DFT results

Within DFT-HSE06, C substituting for O close to the interface between amorphous Al₂O₃ and bixbyite In₂O₃(001) (2.5 Å inside the bixbyite In₂O₃ layer, measured from interface 1) (remark: one site in one model; a metastable level; the defect moves or rebonds away from this site; includes a wider rearrangement of the stack; an unsure charge correction; this method missed its lab check) is found to have a +6/+4 thermodynamic transition level with respect to the VBM of bixbyite In₂O₃ of 2.27 eV.